With PBEsol on HSE06 geometries, we obtain for Co replacing Hf in HZO (HfZrO<sub>4</sub>) (Pc, monoclinic) (polar orthorhombic phase, Hf and Zr in alternate (001) planes, charge -1, spin 2, about C1 symmetry, nucleus: Zr with 7 O at 2.00 to 2.29 Å, 3.54 Å from the atom with the most spin) (remark: hardly checked against measurements for such a metal; the isotropic part is numerically unsure by about 3 MHz; the isotropic part lacks core polarization) an isotropic ⁹¹Zr hyperfine coupling a of -2.37 MHz. With LDA on r2SCAN+rVV10 geometries, we obtain for a free-standing (100) film of 6 cation layers cut from polar orthorhombic (Pca21) ZrO2 (polar axis c, 1×2 cell, bare, doped with 1 Mg for Zr and 1 O vacancy per 51 Å² cell, dopants in the middle layers) (remark: not checked against measurements; the doped film is only metastable; includes a rearrangement of a face) a solution energy (taking up rock-salt MgO and giving off monoclinic ZrO2) of 1.485 eV per Mg and a magnitude of the change on doping in the vacuum-level step of 0.14 eV. With HSE06 hybrid DFT, we obtain for a La–Ta defect pair (La<sub>Hf</sub>–Ta<sub>Hf</sub>) in hafnium dioxide (HfO<sub>2</sub>) (Pca2<sub>1</sub>, orthorhombic) (charge -3, spin 1/2, about C1 symmetry, nucleus: O with 1 Ta at 2.05 Å, 2 Hf at 2.07 Å and 1 La at 2.57 Å, 2.05 Å from the atom with the most spin) (remark: the electron may be partly the host's own) a principal ¹⁷O hyperfine value (smallest in size) of 5.17 MHz, a principal ¹⁷O hyperfine value (middle in size) of 5.86 MHz, a principal ¹⁷O hyperfine value (largest in size) of -8.22 MHz and a core-polarization part of the isotropic ¹⁷O hyperfine coupling of 1.83 MHz. Calculations on cleavage fracture along a (111) sheet of Li_i defects in carbon (C) (Fd-3m, cubic) (Li areal density 4.56 nm⁻², i.e. 1 per 4 in-plane primitive cells, uncharged cell, interlayer spacing 1.54 Å at the cut) with r2SCAN meta-GGA yield a rigid separation energy (at a rigid opening of 0.25 Å) of 0.723 J/m², a rigid separation energy (at a rigid opening of 0.45 Å) of 1.641 J/m², a rigid separation energy (at a rigid opening of 0.53 Å) of 2.104 J/m², a rigid separation energy (at a rigid opening of 0.65 Å) of 2.795 J/m², a rigid separation energy (at a rigid opening of 0.9 Å) of 4.095 J/m² and a rigid separation energy (at a rigid opening of 1.4 Å) of 5.381 J/m². Calculations on an atomic Cl adsorbate on the Si termination of TaSi<sub>2</sub>(10-12) after preadsorption of I to an areal density of 6.5 atoms/nm² (lateral cell area: 1.53 nm²) with rev-vdW-DF2 (remark: the surface itself rearranges; the search may have missed a lower arrangement of the layer) yield a net Bader charge on the adsorbate of -0.70 e, a work function change on adsorption of -0.10 eV and a highest harmonic wavenumber of the adsorbate of 239 cm-1. Calculations on the band of the C-H stretch of CH3 bonded to Si (mixed with the antisymmetric C-H stretch of CH3 bonded to N; one mode per cell) at the reacting site after the step SiMe3(NMe2) → SiMe3* + NMe2* on bare (010) surface of β-Ga<sub>2</sub>O<sub>3</sub> (A<sub>cell</sub> = 1.4 nm²) with rev-vdW-DF2 (remark: not checked against measurements; the product may have lower forms) yield an infrared intensity (per cell, field normal to the surface) of 0.0 km/mol. Calculations on an As–vacancy defect pair (As<sub>Ge</sub>–V<sub>Ge</sub>) in rutile germanium oxide (charge -2, spin 1/2, about C1 symmetry, nucleus: Ge with 6 O at 1.74 to 1.97 Å, 1.91 Å from the atom with the most spin) with HSE06 hybrid DFT (remark: the isotropic part lacks core polarization) yield an isotropic ⁷³Ge hyperfine coupling a of 10.2 MHz and an axial ⁷³Ge hyperfine coupling b (A∥ = a + 2b) of 0.34 MHz. With DFT (PBEsol), we obtain for F diffusing along the Rh(111)/TiN(111) CSL interface (N termination) (near-coincidence 16:13 cell, rotated through 13.9°, TiN layer under -0.4% and -0.4% in-plane strain) (remark: the same calculation in r2SCAN missed its lab check; an idealized interface; metastable, as the host can rebuild around the defect; some host atoms leave their sites in the lowest form) a migration barrier of the interstitial F (along [-101]) of 1.29 eV and a migration barrier of the interstitial F (along [1-21]) of 1.29 eV. Calculations on a Nb–vacancy defect pair (Nb<sub>Zr</sub>–V<sub>O</sub>) in monoclinic zirconium oxide (P2<sub>1</sub>/c, monoclinic) (charge -1, spin 1, on the O site with 4 Zr at a mean 2.21 Å, about C1 symmetry, nucleus: O with 2 Zr at 2.01 to 2.09 Å and 1 Nb at 2.14 Å, 2.14 Å from the atom with the most spin) with PBEsol on HSE06 geometries yield an isotropic ¹⁷O hyperfine coupling a of 3.01 MHz, an axial ¹⁷O hyperfine coupling b (A∥ = a + 2b) of -1.33 MHz, a quadrupole coupling eQVzz/h of ¹⁷O of -1.37 MHz and a net spin on the atom (in its Voronoi cell) of 0.070 electrons. With r2SCAN meta-GGA, we obtain for an In atom (bonded to 6 O; 2.52 Å from the defect) at interstitial H (charge -1; as a hydroxyl; nearest metals Zn at 2.3 Å, Ga at 2.3 Å, In at 2.5 Å, Ga at 2.8 Å and Ga at 3.0 Å) in amorphous 1:4:1 indium-gallium-zinc oxide (remark: such values missed their lab check, which had only other elements; a learned potential made the glass; metals trap two of the electrons, and in HSE06 such forms are almost never as stable as charge +1) a quadrupole coupling C_Q of ¹¹⁵In of 189 MHz and a field-gradient asymmetry η of 0.33. With rev-vdW-DF2, we obtain for the reaction Al(CH3CH(CH2)CH3)2(CH2CHCH2)* → Al(CH3CH(CH2)CH3)(CH2CHCH2)* + CH3CH(CH2)CH3* on Al-terminated NiAl(100) (remark: this method missed its lab check) an activation barrier from the adsorbed reactant of 0.43 eV and an energy of the transition state relative to the gas-phase reactant of -2.62 eV. Calculations on B on C's site near the interface of SiO2 on the polar faces of 4H-SiC (1.3 Å into the 4H-SiC from interface 1, the Si face, (0001), of 4H-SiC against SiO2) with r2SCAN meta-GGA (remark: one site in one model; shallow levels aren't counted) yield a stable charge with the Fermi level at the VBM of 4H-SiC of 0.00 e and a stable charge with the Fermi level at the CBM of 4H-SiC of -1 e. With r2SCAN on HSE06 geometries, we obtain for Hg on Al's site in alpha-Al2O3 (R-3c) (charge +2, spin 1/2, about C1 symmetry, nucleus: O with 3 Al at 1.92 to 2.10 Å and 1 Hg at 2.05 Å, 2.69 Å from the atom with the most spin) (remark: in a test radical the isotropic part was over 25% off the all-electron value) an isotropic ¹⁷O hyperfine coupling a of -11.9 MHz and an axial ¹⁷O hyperfine coupling b (A∥ = a + 2b) of -8.65 MHz. With HSE06 on r2SCAN geometries, we obtain for Mg on Al's site at the Al core of the 90° Shockley partial in AlAs (F-43m) (Burgers vector 1/6⟨112⟩, line along ⟨110⟩, glide plane (111), core structure: glide set, with the double-period reconstruction, one defect per 16.1 Å of line) (remark: not checked against measurements; includes the potential of a charged line, which depends on the cell) a transition level above the bulk valence band (+1/-1, at the core) of 1.39 eV. Calculations on the recoil ejection of SiHCl from the surface of dimerized Si(100) (2×1) precovered with one H per dimer atom and loaded with an additional 2.5 HCl per nm² (whole SiHCl group kicked along the outward surface normal, 2 Si–Si bonds to the surface, group's Si atom 3.12 Å below the topmost atom, 1.18 nm² cell, 0 K) with r2SCAN molecular dynamics (remark: this method missed its lab check on differences between elements' cohesive energies; the threshold for a recoil of one of its atoms alone could be quite different) yield a threshold recoil energy of 6.94 eV and a ratio of the threshold recoil energy to the frozen-atom removal energy of 1.50. Calculations on the aqueous oxidation of Si(OSiH<sub>3</sub>)<sub>2</sub>(OH)-CH<sub>3</sub> (low-k organosilicate cluster model) at its Si-C bond by HO<sub>2</sub>⁻ (with 3 extra water molecules treated explicitly, 1 mol L⁻¹ etchant, oxidation via a multistep mechanism) with PBE0-D3(BJ)/SMD//B3LYP-D4 (remark: this method missed its lab check) yield a Gibbs energy barrier at 25 °C (largest rise from the reactants or any minimum reached first) of 116.9 kJ/mol and a log10 of the Eyring rate per bond in s⁻¹ (25 °C, 1 mol/L of etchant) of -7.7.